Simulation summary

According to transition-state theory on r2SCAN+rVV10, the reaction O-H* + benzaldehyde → O-(benzaldehyde·H)* on a-Al₂O₃ slab with 7.2 surface OH per nm² (1.11 nm² supercell, gas pressure 10 Pa) (remark: this method missed its lab check on sticking probabilities; a higher saddle may lie on the way; no saddle was found; one patch of a glass that a learned potential made; other bonds change too; the path is probably at a poor site; the product can fall back, so it assumes a further step that takes 1 s; the slab has a lower form) has a log10 of the net rate per site in s⁻¹ at 150 °C, ignoring competing reactions of -5.7, a log10 of the net rate per site in s⁻¹ at 250 °C, ignoring competing reactions of -7.5, a log10 of the net rate per site in s⁻¹ at 350 °C, ignoring competing reactions of -8.8 and a log10 of the net rate per site in s⁻¹ at 450 °C, ignoring competing reactions of -9.7.
According to r2SCAN with semicore states, an O atom (bonded to 1 Ga and 3 Zn at 1.84 to 2.35 Å) in amorphous 1:3:6 indium-gallium-zinc oxide (quenched, defect-free, sample ID 2) (remark: such values missed their lab check; a learned potential made the glass; the sign means little, as η is near 1) has a ¹⁷O quadrupolar coupling constant C_Q of -2.59 MHz.
At the ωB97X-D3(BJ) level, gaseous Si(CF3)Cl3⁻ (doublet, anion of: trichloro(trifluoromethyl)silane) shows a charge on the Si atom from Hirshfeld population analysis (HPA) of 0.13 e, a total Hirshfeld charge of the CF₃ fragment of -0.29 e, a Hirshfeld q_min(Cl) of -0.31 e, a max. Hirshfeld charge on one Cl atom of -0.22 e, a spin population (Hirshfeld) of the silicon atom of 0.54 and a Hirshfeld α − β electron population of the CF₃ ligand of 0.03.
At the r2SCAN+rVV10 level, an unsupported (100) thin film of β-phase (C2/m) Ga₂O₃ with a thickness of 6 cation layers (indices based on a 12.2 × 3.0 × 5.8 Å unit cell, 2×1 supercell, coverage of 2 NH₃ per 35 Å² on each side) (remark: the same calculation in HSE06 missed its lab check; some molecules are loosely bound and turn easily; sensitive to the arrangement of H; the k-mesh can miss a band edge) shows a bulk-referenced ionization potential (average of the two surfaces) of 5.20 eV.